DFT results

Compound	Symmetry	Functional	C44 [GPa]	Hill-averaged Poisson ratio	Isotropic aggregate VP [km s⁻¹]	vt (polycrystal) [km s⁻¹]	Debye characteristic temperature from elastic data [K]
As1 Pd5 Si1	P4/mmm	MACE-MPA-0 (machine-learned potential)	75.74	0.344	4.915	2.400	321.5